Calculated properties

We ran DFT-r2SCAN on TaNbWCu3 in Pm and found that its avg. 1NN shell distance (Cu site) is 2.835 angstrom.
We ran DFT-r2SCAN on Ca2Cu2Ge2C in C2/m and found that its avg. 1NN shell distance (Cu site) is 1.846 angstrom.